| crystal | case | theory | remark | result |
|---|---|---|---|---|
| SiClF$_2$* → SiClF* + F* on the Si-terminated tetragonal MoSi$_2$(112) surface | - | r2SCAN+rVV10//rev-vdW-DF2 | the same calculation in rev-vdW-DF2 missed its lab check; the saddle has no imaginary mode on a rigid slab | activation barrier from the adsorbed reactant 0.43 eV |
| *CCHCHO → *CCHCO + *H over Co(0001) | - | optB88-vdW//rev-vdW-DF2 | the same calculation in rev-vdW-DF2 missed its lab check | activation barrier from the adsorbed reactant 0.64 eV |
| *CH$_3$N → *CH$_2$N + *H over Mo(110) | - | optB88-vdW//rev-vdW-DF2 | the same calculation in rev-vdW-DF2 missed its lab check | activation barrier from the adsorbed reactant 0.54 eV |
| CCHCHCHC* → CHCHC* + CHC* on Ru(10-11) | - | rev-vdW-DF2 | this method missed its lab check | activation barrier from the adsorbed reactant 1.08 eV |
| CH$_3$C(C)CH* fragmentation step giving CH$_3$CC* + CH* on a NiAl(110) slab with an Al/Ni mixed termination | - | RPBE//rev-vdW-DF2 | - | activation barrier from the adsorbed reactant 1.21 eV |
| CH$_3$CH$_2$CH(a) → CH$_3$CH$_2$C(a) + H(a) on the Si-terminated (10-12) face of TaSi$_2$ | - | optB88-vdW//rev-vdW-DF2 | the same calculation in rev-vdW-DF2 missed its lab check | activation barrier from the adsorbed reactant 0.48 eV |
| Al(C$_2$H$_5$)$_3$F(a) → Al(C$_2$H$_5$)$_3$(a) + F(a) on the Al-terminated (110) face of Al$_3$Ta | - | RPBE//rev-vdW-DF2 | only an estimate, as no saddle converged | activation barrier from the adsorbed reactant 0.86 eV |
| surface step Al(Me-amd)(C$_2$H$_5$)* → Al(C$_2$H$_5$)* + Me-amd* on the Al/Rh-terminated RhAl(110) surface | Me-amd: N,N'-dimethylacetamidinate | rev-vdW-DF2 | this method missed its lab check | activation barrier from the adsorbed reactant 0.38 eV |
| CHCCH* → CHC* + CH* on Ir(111) | - | r2SCAN+rVV10//rev-vdW-DF2 | the same calculation in rev-vdW-DF2 missed its lab check | activation barrier from the adsorbed reactant 1.29 eV |
| loss of one F atom from adsorbed AlClF$_2$ to the Al/Ir-terminated IrAl(110) surface, leaving AlClF* and F* | - | rev-vdW-DF2 | this method missed its lab check | activation barrier from the adsorbed reactant 0.75 eV; energy of the transition state relative to the gas-phase reactant -1.46 eV |
| loss of one H atom from adsorbed CH$_3$CH(CH$_3$)NC(CH$_3$)N to the Al/Co-terminated CoAl(110) surface, leaving CH$_3$CH(CH$_2$)NC(CH$_3$)N* and H* | - | RPBE//rev-vdW-DF2 | - | activation barrier from the adsorbed reactant 0.87 eV |
| *WOI → *WO + *I over W(110) | - | rev-vdW-DF2 | this method missed its lab check; the top lies below the separated reactants or products | activation barrier from the adsorbed reactant 0.26 eV |
| Al(CH$_3$)$_2$Cl(ads) → Al(CH$_3$)Cl(ads) + CH$_3$(ads) on θ-CuAl$_2$(001) (Al termination, CH$_3$ precoverage 6.8 nm⁻²) | supercell area of 1.46 nm² | rev-vdW-DF2 | this method missed its lab check on clean surfaces' barriers; the surface itself rearranges; the layer rearranges into a higher form than its reference, and a lower one may exist | activation barrier from the adsorbed reactant 1.22 eV; energy of the transition state relative to the gas-phase reactant 0.67 eV |
| step c-[CH(SiI$_3$)CHCHCHCH](ad) → c-[CH(SiI$_2$)CHCHCHCH](ad) + I(ad) on the Si-terminated (011) facet of MnP-structured RhSi (b < a < c) | - | rev-vdW-DF2 | this method missed its lab check; the barrier may be too low, as DFT didn't follow the whole path | activation barrier from the adsorbed reactant 0.60 eV; energy of the transition state relative to the gas-phase reactant -1.31 eV |
| dissociation of adsorbed Si$_2$H$_6$ to adsorbed SiH$_3$SiH$_2$ and H on Rh(111) with 1.9 preadsorbed acetylacetonate ligands per nm² | 1.57 nm² cell, acac: acetylacetonate | r2SCAN+rVV10//rev-vdW-DF2 | the same calculation in rev-vdW-DF2 missed its lab check on clean surfaces' barriers; an adsorbed state may be short-lived; only a state on top of the layer, and a chemisorbed one may have been missed; it may split as it lands; the saddle is mainly another motion than the bond's breaking; the slab's lower magnetic state isn't used | activation barrier from the adsorbed reactant 0.32 eV |
| loss of one H atom from adsorbed Ti(NH$_2$)Cl$_3$ to the N/Ti-terminated TiN(100) surface, leaving Ti(NH)Cl$_3$* and H* | - | r2SCAN+rVV10//rev-vdW-DF2 | the same calculation in rev-vdW-DF2 missed its lab check | activation barrier from the adsorbed reactant 1.43 eV |
| the reaction Ir(acac)(CO)2* → Ir(CO)2* + acac* on Si-terminated IrSi(011) (axes b < a < c) | acac: acetylacetonate | rev-vdW-DF2 | this method missed its lab check | activation barrier from the adsorbed reactant 0.16 eV; energy of the transition state relative to the gas-phase reactant -2.60 eV |
| the reaction SiF2N(CH3)2* → N(CH3)2* + SiF2* on Si-terminated C54-TiSi2(111) | - | rev-vdW-DF2 | this method missed its lab check | activation barrier from the adsorbed reactant 0.82 eV |
| RuH$_2$(PF$_3$)$_2$(a) → RuH(PF$_3$)$_2$(a) + H(a) on the Al-terminated (100) face of RuAl | - | optB88-vdW//rev-vdW-DF2 | the same calculation in rev-vdW-DF2 missed its lab check | activation barrier from the adsorbed reactant 1.36 eV |
| loss of one Cl atom from adsorbed SiCl$_2$ to the Ni/Si-terminated NiSi(111) surface, leaving SiCl* and Cl* | - | r2SCAN+rVV10//rev-vdW-DF2 | the same calculation in rev-vdW-DF2 missed its lab check | activation barrier from the adsorbed reactant 0.34 eV; energy of the transition state relative to the gas-phase reactant -2.46 eV |
| elementary step cyclo[CH(O)CHCHCHCHCHCHCH]* → cyclo[CHCHCHCHCHCHCHCH]* + O* on the Cu(111) surface | - | RPBE//rev-vdW-DF2 | - | activation barrier from the adsorbed reactant 0.12 eV |
| loss of one H atom from adsorbed CH$_2$CHCH to the Co/Si-terminated CoSi(100) surface, leaving CH$_2$CHC* and H* | - | rev-vdW-DF2 | this method missed its lab check | activation barrier from the adsorbed reactant 0.91 eV |
| scission of surface-bound CHC into surface-bound CH and a carbon adatom on the Si termination of Mo$_3$Si(110) | - | RPBE//rev-vdW-DF2 | - | activation barrier from the adsorbed reactant 1.49 eV |
| SiCl$_2$I$_2$(a) → SiClI$_2$(a) + Cl(a) on the Si-terminated (10-12) face of NbSi$_2$ | - | r2SCAN+rVV10//rev-vdW-DF2 | the same calculation in rev-vdW-DF2 missed its lab check; only an estimate, as no saddle converged | activation barrier from the adsorbed reactant 0.27 eV; energy of the transition state relative to the gas-phase reactant -0.41 eV |